DFT results

crystal & symmetry & theory & SC transition temperature (mu star = 0.10) [K] & SC transition temperature (mu star = 0.16) [K] \\
\hline
Y$_3$As$_2$S & Immm, orthorhombic & r²SCAN & 0.00 & 0.00 \\
PdPt$_2$Zn$_3$ & P4/mmm, tetragonal & PBEsol + spin-orbit coupling & 0.00 & 0.00 \\